## NaYSSe (R3m, rhombohedral), (11-20) facet, t_film = 8.0 Å
r2SCAN+D3(BJ)-ATM results
calculated bandgap energy: 2.61 eV

## rock-salt aluminum nitride
HLE16 results
calculated bandgap energy: 5.07 eV
measured: AlN (2H, P63mc): band gap = 6.2 eV (direct)

## CaTi2WO8 (C2/m, monoclinic), (100) facet, t_film = 3.5 Å
HSE06 results
calculated bandgap energy: 1.75 eV

## Sn3Te (P4/mmm, tetragonal), (110) facet, t_film = 6.1 Å
v2-sregTM results
calculated bandgap energy: 0.00 eV

## Ba2Y2O5 (C2/m, monoclinic), (010) facet, t_film = 6.4 Å
HSE12 results
calculated bandgap energy: 3.51 eV

## SiSSe (P21/c), sheet, 2 layers
LAK results
calculated bandgap energy: 3.55 eV

## Ni2SeTe2 (P-1, triclinic), (100) facet, t_film = 10.9 Å
HSEsol results
calculated bandgap energy: 0.00 eV

## SrAlSiH, (11-20)-oriented slab, ca. 8 Å thick, outermost hydrogen exchanged for bromine
HSE06 results
calculated bandgap energy: 1.13 eV